Computed values

SnMoTe4 in #36 was studied in mBEEF, where its mean density of states in a window of roughly ±0.4 eV centred on EF equals 0.389 states/eV per atom, its spin polarization near the Fermi level equals 2.78 % and its largest local spin magnetic moment μ_spin equals 1.086 Bohr magnetons. Within r2SCAN+D3(BJ), MoTaS4 in Pmmn is found to have a mean density of states in a window of roughly ±0.4 eV centred on EF of 0.431 states/eV per atom, a VRH shear modulus G of 35.57 GPa, an E_Hill of 88.61 GPa and a Hill-averaged Poisson ratio of 0.246. Within rMS-RPBEl, Mo2Ti in #194 is found to have a mean density of states in a window of roughly ±0.4 eV centred on EF of 0.737 states/eV per atom. IrSbTe in #14 was studied in LDA, where its mean density of states in a window of roughly ±0.4 eV centred on EF equals 0.104 states/eV per atom. Within optB88-vdW, Cr3Fe2Se8 in #160 is found to have a mean density of states in a window of roughly ±0.4 eV centred on EF of 0.648 states/eV per atom, a spin polarization near the Fermi level of 4.29 % and a largest local spin magnetic moment μ_spin of 3.183 Bohr magnetons. Ni5Co2Pt4 in Cm was studied in r2SCAN, where its mean density of states in a window of roughly ±0.4 eV centred on EF equals 0.937 states/eV per atom, its spin polarization near the Fermi level equals -66.32 % and its largest local spin magnetic moment μ_spin equals 2.119 Bohr magnetons. Cr3W3C2N4 in #156 was studied in WC, where its mean density of states in a window of roughly ±0.4 eV centred on EF equals 0.699 states/eV per atom, its spin polarization near the Fermi level equals 35.12 % and its largest local spin magnetic moment μ_spin equals 2.470 Bohr magnetons. Within PBEsol, In6AsS4 in #63 is found to have a mean density of states in a window of roughly ±0.4 eV centred on EF of 0.238 states/eV per atom.